{"compound": "B11 TiAu", "space_group": "P4/nmm", "method": "r2SCAN", "bulk resistivity times mean free path along the axis where the product is largest [×10⁻¹⁶ Ω m²]": 26.5}
{"compound": "H14O2Sr9", "space_group": "P-3, No. 147", "method": "r2SCAN", "Sr–O nearest-neighbor distance [angstrom]": 2.32, "Sr–H nearest-neighbor distance [angstrom]": 2.53}
{"compound": "K2Sr3Br8", "space_group": "C2/m", "method": "r²SCAN+rVV10", "V/N [A^3/atom]": 39.6}
{"compound": "NiSe5Ta", "space_group": "Cmcm, No. 63", "method": "r²SCAN+rVV10", "wavelength of the dip in reflectivity [nm]": 410, "R_min at the reflectivity dip [%]": 32}
{"compound": "Hf2N4Th", "space_group": "Cmcm, No. 63", "method": "r2SCAN", "optical reflectivity R at 450 nm [%]": 30, "optical reflectivity R at 550 nm [%]": 29, "optical reflectivity R at 633 nm [%]": 29, "optical reflectivity R at 650 nm [%]": 29}
{"compound": "GaIn2La9", "space_group": "P4/mmm, No. 123", "method": "r2SCAN", "La–Ga nearest-neighbor distance [angstrom]": 3.49, "minimum La–La interatomic distance [angstrom]": 3.49, "La–In nearest-neighbor distance [angstrom]": 3.56}
{"compound": "TaCrB3", "space_group": "Cmcm", "method": "r2SCAN", "electronic density of states N(EF) with SO coupling [per eV per atom]": 0.38, "spin-orbit-corrected cohesive energy E_coh [eV atom⁻¹]": 6.51}
{"compound": "H6KPbRh", "space_group": "F-43m, No. 216", "method": "HSE06", "theoretical direct band gap [eV]": 3.01, "theoretical band-gap energy (incl. SOC) [eV]": 2.29, "theoretical minimum direct band gap with spin-orbit coupling [eV]": 2.94}
{"compound": "DyGdH2I4", "space_group": "P-6m2, No. 187", "method": "r²SCAN+rVV10", "net magnetic moment excluding Dy 4f moments [μB per formula unit]": 0.00}
{"compound": "CuO12Sr4Ti3", "space_group": "Im-3m, No. 229", "method": "HSE06", "theoretical E_gap [eV]": 0.00}
{"compound": "I9Nb6S", "space_group": "P-1, No. 2", "method": "r²SCAN+rVV10 shifted to the HSE06 gap", "refractive index in the long-wavelength limit": 3.15, "high-frequency relative permittivity": 9.94, "refractive index at 589 nm": 2.59, "Δn (long-wavelength limit)": 0.823, "birefringence at a wavelength of 589 nm": 0.454, "direct absorption onset at α = 1 μm⁻¹ [eV]": 1.08}
{"compound": "CsIn3O5", "space_group": "Pnma, No. 62", "method": "r2SCAN", "V/N [A^3/atom]": 15.7}
{"compound": "Ca3FeMg3NaO24Si8", "space_group": "P2, No. 3", "method": "r²SCAN+U", "avg. Bader charge (Na) [e]": 0.89, "avg. Bader charge (Ca) [e]": 1.63, "avg. Bader charge (Mg) [e]": 1.77, "avg. Bader charge (Fe) [e]": 2.01, "avg. Bader charge (Si) [e]": 3.32, "avg. Bader charge (O) [e]": -1.65}
{"compound": "Sc2MoFe3", "space_group": "P63/mmc", "method": "r2SCAN", "electric field gradient Vzz at Sc [×10²¹ V/m²]": 0.32, "EFG asymmetry parameter η at the Sc site": 0.00, "Sc quadrupolar coupling magnitude [MHz]": 1.69, "position of the highest-frequency peak in the scandium NQR spectrum [MHz]": 0.362, "electric field gradient Vzz at Mo [×10²¹ V/m²]": -9.24, "EFG asymmetry parameter η at the Mo site": 0.00}
{"compound": "FeMn3N", "space_group": "Pm-3m, No. 221", "method": "r2SCAN", "magnetization M [μ_B/atom]": 0.00}
{"compound": "C20H11N3", "space_group": "P-1, No. 2", "method": "r²SCAN+rVV10", "electron effective mass m* [m₀]": 2.40}